Simulation summary

Formula  Symmetry  Functional  Remark  Theoretical min. direct gap [eV]
Ge2SbAsTe5  P3m1, #156  HSE06@PBE  doubtful: the step to a band edge, which was taken from another method's bands, may not hold here  0.414